Calculated properties

- LaGaOS2 in Pbcm, No. 57, O_S, 4d site at (0.34, 0.51, 0.25), at the chemical potential limit giving the lowest defect formation energy: r2SCAN with HSE06 band edges E_f(q = 0, E_F = E_VBM) 1.08 eV
- La6BiAs4 in Cmcm, No. 63: r2SCAN+rVV10 net spin moment 0.00 μB per atom
- trineptunium octoxide (Np3O8) in Cmmm, No. 65: r²SCAN distance between the nearest neptunium and oxygen atoms 2.05 Å
- Ba2MgB6O12 in R-3, at 600 K: r²SCAN heat-capacity-weighted anharmonic linewidth-to-frequency ratio in percent 4.1
- Ba2CoSbO6 in C2/m, No. 12: r2SCAN+U Ba 5p electron count per atom (filled states) 5.9, Ba 5p-band center vs. VBM (occupied states) -10.71 eV, Co 3d electron count per atom (filled states) 7.0, Co 3d-band center vs. VBM (occupied states) -3.35 eV, Sb 5s electron count per atom (filled states) 0.7, Sb 5s-band center vs. VBM (occupied states) -7.93 eV
- rhombohedral LaAlO3 in R-3c, F on O's site next to Si on Al's site: HSE (remark: shallow levels aren't counted) stable charge state for all Fermi levels in the gap 2 e
- K2TeO3 in P-3, Nb on Te's site, in the growth that favours it most: r2SCAN with HSE06 band edges E_f(q = +2, E_F = E_VBM) -0.56 eV, E_f(q = +1, E_F = E_VBM) -0.92 eV, E_f(q = 0, E_F = E_VBM) 2.90 eV, E_f(q = -1, E_F = E_VBM) 6.89 eV
- C6H12N4OS in P-1: r2SCAN+rVV10 shifted to the HSE06 gap V_d 12